Simulation summary

## SnSSe, sheet, -1.2% uniaxial strain along a shortest lattice vector
MACE-MPA-0+D3(BJ) (machine-learned potential) results
energy relative to the unstrained structure: 1.105 meV atom⁻¹
in-plane uniaxial stress (+ tensile, − compressive): -0.741 N/m

## Ga₄TeSeS₂ (Fmm2, orthorhombic), uniaxial [001] strain of -1%
r2SCAN meta-GGA results
energy relative to the unstrained structure: 0.308 meV atom⁻¹
uniaxial tensile stress (negative in compression): -0.227 GPa

## zinc(II) sulfide (ZnS) (P6$_3$mc), +1.6% biaxial strain in the (0001) plane, other dimensions held
PET-MAD-S 1.6 (machine-learned potential) results
energy relative to the unstrained structure: 5.473 meV atom⁻¹
mean in-plane stress σ$_∥$ (positive = tensile): 2.709 GPa

## ordered KBr$_{0.5}$I$_{0.5}$ (P4/mmm), +4.5% shear strain between [100] and [001]
DFT-LDA results
energy relative to the unstrained structure: 1.363 meV atom⁻¹
shearing stress (τ): 0.307 GPa